First-principles data

PBEsol + dilute-defect thermodynamics with r2SCAN vibrations predicts that interstitial Os in OsAl (space group Pm-3m) (in an open site, not as a dumbbell, lowest such form found) (remark: not checked against measurements; uses lower magnetic states in which it wasn't relaxed) has a log10 of the equilibrium defect concentration per lattice site at 400 °C in the stoichiometric crystal of -43.3, a log10 of the equilibrium defect concentration per lattice site at 400 °C with 0.2 at.% excess Al of -45.5 and a log10 of the equilibrium defect concentration per lattice site at 400 °C with 0.2 at.% excess Os of -41.0.
r2SCAN meta-GGA gives a vacant tin site paired with an antimony substitutional on tin (Va_{Sn}–Sb_{Sn}) in rutile SnO₂ (space group P4₂/mnm, tetragonal) (net charge -3 e) (remark: such values missed their lab check) an O 1s binding-energy shift from the defect-free crystal in the initial-state approximation (average of 2 atoms 1.4 Å from the defect center) of -1.99 eV, an average initial-state O 1s core-level shift (CLS, binding-energy scale) from pristine bulk for 2 atoms in the shell 2.6 Å from the defect center, lower in value of the shell's 2 environments of -2.31 eV, an initial-state O 1s core-level binding energy shift relative to the pristine crystal, averaged over 2 atoms at 2.6 Å from the defect center (higher value of 2 inequivalent site types at that distance) of -0.67 eV, an O 1s binding-energy shift from the defect-free crystal in the initial-state approximation (average of 2 atoms 3.4 Å from the defect center) of -0.53 eV and an O 1s binding-energy shift from the defect-free crystal in the initial-state approximation (average of 2 atoms 3.6 Å from the defect center) of -2.68 eV.